Calculations on gaseous InMeBr (name: bromo(methyl)indium) with binary-encounter-Bethe (BEB) theory on Hartree-Fock orbitals with an ωB97M-V threshold (remark: not checked against measurements) yield a peak value of the total electron ionisation cross-section Q_ion of 11.4 Å² and a position of the maximum in the electron ionisation cross-section of 66 eV.
With binary-encounter-Bethe (BEB) theory on Hartree-Fock orbitals with an ωB97M-V threshold, we obtain for gaseous Co(CO) (name: carbonylcobalt) (remark: not checked against measurements; Hartree-Fock's electronic state may differ from DFT's; spin-contaminated) a peak value of the total electron ionisation cross-section Q_ion of 5.96 Å² and a position of the maximum in the electron ionisation cross-section of 88 eV.
With binary-encounter-Bethe (BEB) theory on Hartree-Fock orbitals with an ωB97M-V threshold, we obtain for gaseous SiFClBrI (name: bromochlorofluoroiodosilane) (remark: not checked against measurements) a peak value of the total electron ionisation cross-section Q_ion of 14.4 Å² and a position of the maximum in the electron ionisation cross-section of 68 eV.
With binary-encounter-Bethe (BEB) theory on Hartree-Fock orbitals with an ωB97M-V threshold, we obtain for gaseous SeH(SH) (name: hydrido(sulfanyl)selenium) (remark: not checked against measurements) a peak value of the total electron ionisation cross-section Q_ion of 8.65 Å² and a position of the maximum in the electron ionisation cross-section of 60 eV.